compound, symmetry, system, functional, remark, work function [eV]
Hf2N2TiZr(010) surface, Amm2, 7.5 Å thick, GGA-PBEsol, -, 3.60
AuInPd3(100) surface, Cmcm, 9.2 Å thick, LDA, -, 5.15
Zr4CoAg, P4/mcc, "(101) surface, 4.1 Å film", HSE, "doubtful: the k-mesh, or the interpolation on it, may be too coarse", 3.39
TaPt, P4/mmm, "(110) surface, 5.9 Å film", GGA-PBEsol, -, 4.58
PbS2, -, "(010) film, about 10 Å thick, with Ge for the outermost Pb", GGA-PBEsol, doubtful, 4.61
PbSe2 (lead diselenide), Pa-3, "(110) slab, 7.6 Å thick", TM, -, 4.65
PPtY(11-20) surface, P-6m2, 6.1 Å thick, v2-sregTM, -, 4.07
Zr2Zn3, Fdd2, "(110) surface, 7.7 Å film", r²SCAN, -, 3.30
Nb8Au, I4/mmm, "(100) surface, 9.7 Å film", GGA-PBEsol, -, 3.91
ordered InAs0.25Sb0.75(010) surface, C2/m, 10.4 Å thick, r²SCAN+D3(BJ)-ATM, -, 4.56
Ge2Ni3Pd3Si(10-10) surface, P-62m, 5.4 Å thick, GGA-PBEsol, -, 4.70
orthorhombic O3SmV(001) surface, -, 5.4 Å thick, GGA-PBEsol, -, 3.42
ordered Ta0.5Nb0.5Mo(010) surface, Cmm2, 11.4 Å thick, r²SCAN+SOC, -, 4.62
BSe2Ta2, R-3m, "freestanding sheet, 2-layer slab", r²SCAN, doubtful, 5.30
Fe2CoB2, P4/mbm, "(101) surface, 5.0 Å film", BEEF-vdW, -, 4.73
PdNiAu2Sn6, P21/c, "(010) surface, 12.8 Å film", r²SCAN, -, 4.35
Ag5BaZn2(100) surface, Immm, 10.4 Å thick, BLYP, -, 2.64
AuAg3In8, Pm-3m, "(111) surface, 11.4 Å film", GGA-PBEsol, doubtful, 4.10
LaNi4Sn2Y(11-20) surface, P-6m2, 10.9 Å thick, HSE, -, 3.84
AlCoHfRu(110) surface, F-43m, 4.3 Å thick, GGA-PBEsol, -, 4.40
HfMgPdZr(110) surface, P4mm, 13.8 Å thick, r²SCAN+SOC, -, 3.90
AgCu2Ni(11-20) surface, R-3m, 5.2 Å thick, HSE, doubtful, 4.14
AsBiPd(001) surface, P2_13, 12.7 Å thick, r²SCAN+SOC, -, 4.47
AlCoMn2(110) surface, P4mm, 6.0 Å thick, r²SCAN, -, 4.50
MgPdSr, -, "(100)-cut slab, t ≈ 8 Å, outermost Pd atoms replaced with Si", HISS, -, 3.66
CuPt2(010) surface, Cmcm, 11.5 Å thick, HSE, -, 5.33
MnNiP(001) surface, P4/nmm, 11.6 Å thick, r²SCAN, -, 3.65
Mg5Y, P4/mmm, "(101) surface, 16.7 Å film", HSE, -, 3.58
C6Hf2Nb3Ti(100) surface, C2/m, 4.8 Å thick, r²SCAN+SOC, -, 3.58
Mg4AgIn5, -, "(110) film, about 9 Å thick", r²SCAN, -, 4.03
Ca2Pt2In, C2/c, "(010) surface, 11.3 Å film", r²SCAN, -, 3.36
Zr3RhN, -, "(110) film, about 9 Å thick (on the ordered crystal's own axes), with Sn for the outermost Zr", GGA-PBEsol, -, 4.27